First-principles data

compound  space group  case  method  remark  result
IrNiCu4Ag  Cm  -  vdW-DF-C09  doubtful: it includes the strain energy of another functional's geometry  E_mix (ref. IrNiCu5 and IrNiAg5, both Cm) 51.11 meV atom⁻¹
Sc8Si4TeSe3  R-3m  -  PBEsol  -  arithmetic mean of the Voigt and Reuss shear moduli 42.09 GPa; polycrystalline Young's modulus (Hill) 107.4 GPa; elastic tensor component C11 125.9 GPa; elastic tensor component C12 49.44 GPa; elastic tensor component C13 60.21 GPa; elastic tensor component C33 129.2 GPa
Mo3Co3Al2  R32  silicon substitutional on aluminum, 1 out of 8  r2SCAN  -  unit-cell parameter a 6.932 Å; c-axis lattice parameter 7.593 Å; average bond length at the dopant site (13 nearest neighbors) 2.665 Å; lattice volume change on a per-atom basis -0.506 %
AuBi  -  (10-10) thin film, approximately 12 Å thick, with Pb on the outermost Bi sites  HSE06  -  work function 3.83 eV